Q: What does MACE-MPA-0 (machine-learned potential) give for PbGeO4 (P21/c)?
A: The formation energy is -1.24 eV per atom.

Q: What does PBEsol+D3(BJ) give for KClF (I4/mmm)?
A: The formation energy is -2.16 eV per atom.

Task: estimate the SCAN+rVV10 result for KGeAs (P3m1).
Answer: formation energy -0.37 eV per atom

Task: estimate the vdW-DF-C09 result for Zr2HfN3 (Immm).
Answer: formation energy -2.25 eV per atom

Q: What does hybrid DFT (HSE06) give for Zn2HgSnS4 (Pmm2)?
A: The formation energy is -0.40 eV per atom.

Q: What does WC give for BaNiZnF6 (P312)?
A: The formation energy is -2.71 eV per atom.

Task: estimate the DFT-PBEsol result for BiVO4 (BVO) (Pbcn).
Answer: formation energy -2.01 eV per atom

Task: estimate the DFT (LDA) result for InGaAlP3 (P3m1) (remark: doubtful: it includes the strain energy of another functional's geometry).
Answer: formation energy -0.38 eV per atom

Q: What does r2SCAN+rVV10 give for Mg2In3AlO8 (R-3m)?
A: The formation energy is -2.41 eV per atom.

Q: What does hybrid DFT (HSE06) give for RhCu5 (P4/mmm)?
A: The formation energy is 0.04 eV per atom.

Q: What does DFT-PBEsol give for Cs2MgI3Br (Immm)?
A: The formation energy is -1.61 eV per atom.

Q: What does DFT (LDA) give for Sr2AgAs (Fm-3m) (remark: doubtful: it includes the strain energy of another functional's geometry)?
A: The formation energy is -0.73 eV per atom.

Q: What does LAK give for CoRh4Al5 (P4/m) (remark: doubtful: it includes the strain energy of another functional's geometry)?
A: The formation energy is -0.97 eV per atom.

Q: What does MACE-MPA-0 (machine-learned potential) give for NbSi (P2_13)?
A: The formation energy is -0.54 eV per atom.

Task: estimate the hybrid DFT (HSE06) result for Mg2ZnO3 (P2_1/m).
Answer: formation energy -2.34 eV per atom

Task: estimate the DFT (LDA) result for TlCdFCl2 (P2_1/m) (remark: doubtful: it includes the strain energy of another functional's geometry).
Answer: formation energy -1.47 eV per atom

Q: What does DFT (LDA) give for Sr2CaMgO4 (I-4m2) (remark: doubtful: it includes the strain energy of another functional's geometry)?
A: The formation energy is -3.03 eV per atom.

Q: What does DFT (r2SCAN) give for Cd3Au3Ag2 (C2/m)?
A: The formation energy is -0.15 eV per atom.

Q: What does DFT (LDA) give for In4AlAs2P3 (Imm2)?
A: The formation energy is -0.27 eV per atom.

Task: estimate the DFT-PBEsol result for V5Pt3 (P-4m2).
Answer: formation energy -0.45 eV per atom

Q: What does DFT (LDA) give for NaCu3SSe (P3m1)?
A: The formation energy is -0.33 eV per atom.

Task: estimate the MS-PBEl result for Rh2Ni3 (Immm) (remark: doubtful: it includes the strain energy of another functional's geometry).
Answer: formation energy 0.05 eV per atom

Q: What does DFT (r2SCAN) give for Ba2Sr2Cd4Si3Ge (I4mm)?
A: The formation energy is -0.42 eV per atom.

Task: estimate the DFT-PBEsol result for CdZnAlIn3O8 (R3m).
Answer: formation energy -1.68 eV per atom

Q: What does r2SCAN+rVV10 give for HfZr2Ru3Fe3Si3 (Imm2)?
A: The formation energy is -0.53 eV per atom.

Task: estimate the TM result for AgNi2Ga (P4/mmm).
Answer: formation energy -0.14 eV per atom

Task: estimate the r2SCAN+SOC result for LaPdGe2Si (I4mm).
Answer: formation energy -0.72 eV per atom

Task: estimate the vdW-DF-cx result for TiPdPtTe3Se3 (R3) (remark: doubtful: it includes the strain energy of another functional's geometry).
Answer: formation energy -0.44 eV per atom

Q: What does MS1 give for NaAlSnTe2Se2 (C2)?
A: The formation energy is -0.65 eV per atom.

Q: What does hybrid DFT (HSE06) give for LiSr2NS (P4/mmm) (remark: doubtful: it includes the strain energy of another functional's geometry)?
A: The formation energy is -1.16 eV per atom.

Q: What does PET-OMat-S (machine-learned potential) give for W2Ru3Ir3 (P-6m2)?
A: The formation energy is -0.28 eV per atom.

Q: What does MACE-MPA-0 (machine-learned potential) give for In2Ga3N2As3 (Imm2) (remark: doubtful: it relaxed to a cell whose proportions differ from the given one's by over 8%)?
A: The formation energy is -0.09 eV per atom.